With r2SCAN, we obtain for triclinic Cs2Bi2O5 (cesium bismuth oxide) (P1, triclinic) a volume of 22.8 Å³/atom.